Computed values

Crystal	Case	Method	Shortest bond from adsorbate C to surface Co [Å]
trifluoroacetylacetone (enol) adsorbed on bare Co(0001)	coverage 1.19 per nm², intact	vdW-DF2	2.05